A neutral Xe interstitial in YRhAu2 in I-4m2 (32-atom cell, from the pure elements) was studied in DFT-r2SCAN (remark: doubtful: a label or description may not fit the structure that was computed), where its defect formation enthalpy ΔH_f equals 7.81 eV. A neutral Sn-on-Ge antisite in ordered Sn0.5Ge0.5Se2 in #112 (supercell size: 24 atoms, reference: pure elements) was studied in DFT (LDA) (remark: doubtful: it includes the strain energy of another functional's geometry), where its defect formation enthalpy ΔH_f equals -0.20 eV. Within DFT-HSE06, a neutral C interstitial in Si6CGe5 in Pm (24-atom cell, from the pure elements) (remark: doubtful: it includes the strain energy of another functional's geometry) is found to have a defect formation enthalpy ΔH_f of 1.03 eV. A neutral As vacancy in Hf6CuAs2 in P31m (27-atom cell, from the pure elements) was studied in DFT-PBEsol, where its defect formation enthalpy ΔH_f equals 4.65 eV. A neutral Sn vacancy (site 2 of 2) in SnSi3Ge4 in Pm (32-atom cell, from the pure elements) was studied in MACE-MPA-0 (machine-learned potential), where its defect formation enthalpy ΔH_f equals 1.36 eV. Within rVV10, the neutral Se vacancy (next to 1 Sn and 2 Ti) in TiSn2PtSe8 in #10 (supercell size: 24 atoms, reference: pure elements) is found to have a defect formation enthalpy ΔH_f of 1.15 eV. A neutral Pd-on-Sb antisite (10-fold site) in Sr3Pd4Sb4 in Pmmm (33-atom cell, from the pure elements) was studied in DFT-HSE06 (remark: doubtful: it includes the strain energy of another functional's geometry), where its defect formation enthalpy ΔH_f equals 1.68 eV. Neutral Li in an interstitial position in monoclinic lutetium sesquioxide in #12 (lutetium-rich, 30 atoms/cell) was studied in DFT-PBEsol, where its defect formation enthalpy ΔH_f equals 1.90 eV. Within PET-MAD-S 1.6 (machine-learned potential), neutral Ar in an interstitial position in RaThN2 in #194 (supercell size: 32 atoms, reference: pure elements) is found to have a defect formation enthalpy ΔH_f of 5.86 eV. A neutral native Mg interstitial in KMg4Bi3 in #123 (supercell size: 32 atoms, reference: pure elements) was studied in DFT-PBEsol (remark: doubtful), where its defect formation enthalpy ΔH_f equals 0.72 eV. The neutral Ca vacancy in CaZn4Si3 in #123 (supercell size: 32 atoms, reference: pure elements) was studied in r2SCAN+rVV10, where its defect formation enthalpy ΔH_f equals 2.66 eV. The neutral Mg vacancy in Ca4Mg in #9 (calcium-rich, 30 atoms/cell) was studied in DFT-PBEsol, where its defect formation enthalpy ΔH_f equals 0.58 eV. Within DFT-r2SCAN, a neutral Cu vacancy (site 2 of 2) in Cu3AlS4 in I-42m (40-atom cell, from the pure elements) is found to have a defect formation enthalpy ΔH_f of 1.88 eV. Within DFT-HSE06, the neutral Pd vacancy in Y3RhPd2InSn2 in #8 (supercell size: 27 atoms, reference: pure elements) (remark: doubtful: it includes the strain energy of another functional's geometry) is found to have a defect formation enthalpy ΔH_f of 2.49 eV. Within DFT-r2SCAN, a neutral Fe-on-Ta antisite in TaFe4In in F-43m (24-atom cell, from the pure elements) is found to have a defect formation enthalpy ΔH_f of 0.92 eV. The neutral As vacancy (next to 2 Al and 2 In) in ordered In0.25Ga0.5Al0.25As in #25 (supercell size: 32 atoms, reference: pure elements) was studied in PBEsol+D3(BJ) (remark: doubtful: it includes the strain energy of another functional's geometry), where its defect formation enthalpy ΔH_f equals 2.95 eV. The neutral Co vacancy in Ru5Co in #155 (ruthenium-rich, 24 atoms/cell) was studied in DFT (LDA) (remark: doubtful: it includes the strain energy of another functional's geometry), where its defect formation enthalpy ΔH_f equals 2.97 eV. A neutral Hf vacancy in Cr4Hf2Ge5 in Ibam (44-atom cell, from the pure elements) was studied in MACE-MPA-0 (machine-learned potential), where its defect formation enthalpy ΔH_f equals 2.32 eV. Within PET-OMat-S (machine-learned potential), the neutral In vacancy (site 1 of 2) in ordered In0.25Ga0.625Al0.125P in #156 (supercell size: 48 atoms, reference: pure elements) is found to have a defect formation enthalpy ΔH_f of 2.95 eV. The neutral Ga vacancy in YPt9Ga2 in #123 (supercell size: 24 atoms, reference: pure elements) was studied in vdW-DF2 (remark: doubtful: it includes the strain energy of another functional's geometry), where its defect formation enthalpy ΔH_f equals 0.66 eV. The neutral Nb vacancy (site 3 of 3) in TiNb2N3 in #187 (supercell size: 48 atoms, reference: pure elements) was studied in DFT-r2SCAN, where its defect formation enthalpy ΔH_f equals 3.23 eV. Within DFT-PBEsol, a neutral Ga-on-P antisite (site 2 of 3) in InGa5P6 in #115 (supercell size: 24 atoms, reference: pure elements) is found to have a defect formation enthalpy ΔH_f of 1.99 eV. Within rVV10, a neutral Te interstitial in HfTi4Se8Te2 in P-3m1 (45-atom cell, from the pure elements) is found to have a defect formation enthalpy ΔH_f of 2.35 eV. Within PET-OMat-S (machine-learned potential), the neutral Fe vacancy (site 2 of 4) in Fe15Si in #221 (iron-rich, 32 atoms/cell) is found to have a defect formation enthalpy ΔH_f of 1.97 eV. Within r2SCAN-L, a neutral native Ir interstitial in LaZr2Ir2 in #139 (supercell size: 25 atoms, reference: pure elements) (remark: doubtful: it includes the strain energy of another functional's geometry) is found to have a defect formation enthalpy ΔH_f of -0.15 eV. A neutral Al-on-Cr antisite in CrFe2Al in #123 (supercell size: 32 atoms, reference: pure elements) was studied in DFT-PBEsol, where its defect formation enthalpy ΔH_f equals -1.34 eV. The neutral Ga vacancy (6-fold site) in Ba4Ga2O in #11 (supercell size: 28 atoms, reference: pure elements) was studied in PET-OMAD-S (machine-learned potential), where its defect formation enthalpy ΔH_f equals 1.08 eV. The neutral Ge vacancy (5-fold site) in Sr2Pt4AlGe3 in #115 (supercell size: 30 atoms, reference: pure elements) was studied in DFT-HSE06 (remark: doubtful: it includes the strain energy of another functional's geometry), where its defect formation enthalpy ΔH_f equals 1.68 eV. A neutral S-on-Sn antisite in 2H-stannic sulfide in #164 (sulfur-rich, 27 atoms/cell) was studied in rev-vdW-DF2, where its defect formation enthalpy ΔH_f equals 1.13 eV. Within DFT-r2SCAN, the neutral B vacancy in Sc2Ir5B2Si in #127 (supercell size: 40 atoms, reference: pure elements) is found to have a defect formation enthalpy ΔH_f of 0.68 eV. Within r2SCAN+D3(BJ)-ATM, the neutral Pd vacancy (site 3 of 5) in Sc3NbPd12 in #123 (supercell size: 32 atoms, reference: pure elements) is found to have a defect formation enthalpy ΔH_f of 2.13 eV. Within r2SCAN+D3(BJ)-ATM, a neutral B vacancy (site 5 of 6) in B6As5Sb in Pm (48-atom cell, from the pure elements) (remark: doubtful: it includes the strain energy of another functional's geometry) is found to have a defect formation enthalpy ΔH_f of 2.19 eV.